Compound, Case, Method, Remark, Result
an O vacancy with added N near the interface of amorphous SiO2 on amorphous InGaZnO4, 0.3 Å into the amorphous SiO2 from interface 1, HISS, one site in one model; a metastable level in HSE06; includes a wider rearrangement of the stack; the same calculation in HSE06 missed its lab check, transition level above valence band of amorphous InGaZnO4 (+3/+2) 2.70 eV; transition level above valence band of amorphous InGaZnO4 (+2/+1) 1.59 eV; transition level above valence band of amorphous InGaZnO4 (+1/0) 2.52 eV; transition level above valence band of amorphous InGaZnO4 (0/-1) 2.67 eV
an O vacancy near the interface of amorphous Al2O3 on amorphous InGaZnO4, "0.4 Å into the amorphous Al2O3 from interface 2, at a site bonded to 2 Al + 2 In", HISS, one site in one model; a metastable level in HSE06; the same calculation in HSE06 missed its lab check, transition level above valence band of amorphous InGaZnO4 (+1/0) 3.08 eV